Task: estimate the PBEsol result for the (11-20) surface of MgBC (space group P-6m2) (8.5 Å film).
Answer: density of electronic states g(E) within roughly 0.2 eV on either side of the Fermi level 0.254 states/eV per atom

Q: What does PW91 give for the (100) surface of AlSb (space group I-4m2) (13.7 Å film)?
A: The density of electronic states g(E) within roughly 0.2 eV on either side of the Fermi level is 0.403 states/eV per atom.

Q: What does PBE give for Ge (space group Ia-3)?
A: The density of electronic states g(E) within roughly 0.2 eV on either side of the Fermi level is 0.174 states/eV per atom.

Q: What does PBEsol give for a (110) slab of CuAu-type NaBi (d_slab = 7.2 Å)?
A: The density of electronic states g(E) within roughly 0.2 eV on either side of the Fermi level is 0.897 states/eV per atom.